* TiN(111), with a full layer of O in the places of the next N, and H on one O in three versus amorphous HfO2 with 6.7 OH per nm², initial uptake of MoO2Cl2 after the inhibitor butylphosphonic acid (100 Pa; a full layer wherever it stays), precursor at 10 Pa: transition-state theory on rev-vdW-DF2//r2SCAN+rVV10 (no better than guessing on published processes) (remark: this method missed its lab check on sticking probabilities; first steps on ideal surfaces, not a film's selectivity; one patch of a glass that a learned potential made; the limits are for a further step that takes 1 s or no time; this approach missed its lab check on selectivity; uptake on HfO2 is rough; uptake on oxidised TiN is rough) lower bound on log10 of the oxidized TiN:HfO2 uptake-rate ratio at 250 °C 5.0, lower bound on log10 of the oxidized TiN:HfO2 uptake-rate ratio at 400 °C 3.9, lower bound on log10 of the oxidized TiN:HfO2 uptake-rate ratio at 550 °C 3.2, upper bound of the log10 uptake-rate ratio of oxidised TiN to HfO2 at 250 °C 7.8, upper bound of the log10 uptake-rate ratio of oxidised TiN to HfO2 at 400 °C 7.1, upper bound of the log10 uptake-rate ratio of oxidised TiN to HfO2 at 550 °C 6.6